Calculated properties

At the r2SCAN+D3(BJ) level, a neutral cadmium interstitial (Cd_i) in CsScCdCl6 [P312] (cell size N_atoms = 27) shows a calculated widest band gap in the vicinity of the Fermi level of 2.293 eV and a calculated ε(lowest unoccupied) − ε(highest occupied) of 1.792 eV.
According to rVV10, a sheet of TiSnPtS6 [R3] (2 monolayers) has an average electron effective mass of 1.04 m_0.
At the HSE06 level, rhenium at the molybdenum position (Re_Mo) in Ti2MoPd [P4/mmm] (1/8 substitution) shows an energy of substitution of -0.96 eV.
At the PBEsol level, antimony at the arsenic position (Sb_As) (site 3 of 3) in La2Cu3AuAs4 [C222] (1/12 substitution) shows an energy of substitution of 0.18 eV.
According to CAM-B3LYP, a neutral P-on-As antisite in B5N3PAs [Imm2] (50-atom cell) has a calculated widest band gap in the vicinity of the Fermi level of 4.583 eV and a calculated ε(lowest unoccupied) − ε(highest occupied) of 4.583 eV.
According to HSE06, Ti6C3N2 [C2/m] has a calculated bandgap energy of 0.00 eV.
At the HSE06 level, Mg3CdTa2Pd18 [I4mm] shows a density of states within about 0.4 eV of the Fermi energy of 0.440 states/eV per atom.
At the HSE06 level, a (11-20)-oriented surface of PdAuNiSn2 [P3m1] (t_film = 8.7 Å) shows an electron work function of 4.57 eV.
According to HSE06, SrZn2F6 [P-31m] (remark: doubtful) has a directionally averaged hole effective mass (harmonic mean) of 4.576 m_0.
At the PBEsol level, a (010)-oriented surface of Ba6PtS5 [C2/m] (t_film = 6.7 Å) shows a VBM depth below vacuum of 3.57 eV.
At the HSE06 level, neutral antisite lithium on the antimony sublattice (Li_Sb) in K2LiSb [Cmcm] (cell size N_atoms = 32) shows a calculated widest band gap in the vicinity of the Fermi level of 0.941 eV and a calculated ε(lowest unoccupied) − ε(highest occupied) of 0.000 eV.
At the PBEsol level, Rb3K3Cd6As4P2 [C2/m] shows a V/N of 29.6 A^3/atom.
According to r²SCAN, Ta2Ti3Ru7 [P3m1] has a formation energy per atom of -0.26 eV/atom.
According to r²SCAN, cobalt at the vanadium position (Co_V) (12-fold site) in LaVOSe2 [C2/m] (1/6 substitution) has an energy of substitution of 2.56 eV.
According to MACE-MPA-0 (machine-learned potential), Pd5PtAl2 [I4/mmm] has a B0 of 159 GPa.
According to r²SCAN, a (100) film of NiAl2 (film thickness ~13 Å, {111}-oriented with respect to the parent cubic axes, In in place of the outermost Al) (remark: doubtful: the cells may differ in a second way, such as a distortion that only some of them made, so their differences needn't come from the stated change) has an electron work function of 4.09 eV.
At the r²SCAN level, a neutral Cd vacancy (site 1 of 6) in Cd3ZnS4 [P3m1] (48-atom cell, from the pure elements) shows a defect formation energy of 4.48 eV.
At the PBEsol level, tellurium at the sulfur position (Te_S) (site 2 of 6) in Cd7S6Se [R3m] (1/18 substitution) (remark: doubtful: it relaxed to a cell whose proportions differ from the given one's by over 8%) shows an energy of substitution of 0.73 eV.
According to LDA, selenium at the chlorine position (Se_Cl) in Sn2F3Cl [P213] (1/4 substitution) (remark: doubtful) has a M_tot per cell of 0.250 Bohr magnetons and a largest on-site spin moment of 0.078 Bohr magnetons.
At the HSE06 level, Nb2RhCo2 [P4/mbm] shows a density of states within about 0.4 eV of the Fermi energy of 0.425 states/eV per atom.
According to WC, gallium at the silicon position (Ga_Si) in ilmenite-type magnesium metasilicate (1/8 substitution) has a M_tot per cell of 0.999 Bohr magnetons and a largest on-site spin moment of 0.108 Bohr magnetons.
According to r²SCAN, the (110) surface of HfZrCSi [P4/mmm] (12.5 Å film) has an E_surf of 0.98 J m⁻².
At the SevenNet-0 (machine-learned potential) level, chromium diarsenide (CrAs2) [C2/m] shows a V/N of 15.5 A^3/atom.
According to r²SCAN, silver at the gold position (Ag_Au) in CoAuSn6 [R-3] (1/4 substitution) has a density of states within about 0.4 eV of the Fermi energy of 0.483 states/eV per atom.